Within r2SCAN+rVV10, a lone Pd ad-atom directly on TiC(100), with no layer in between is found to have a shortest distance to an C atom at the transition state of the lowest-barrier hop of 2.23 Å, a saddle-point height over the outermost atom of the clean surface, lowest-energy hopping path of 1.77 Å, a Bader charge at the saddle point of the lowest-barrier hop of -0.05 e and an absolute Hirshfeld spin moment of the adatom at the saddle point of the easiest hop of 0.00 μ_B.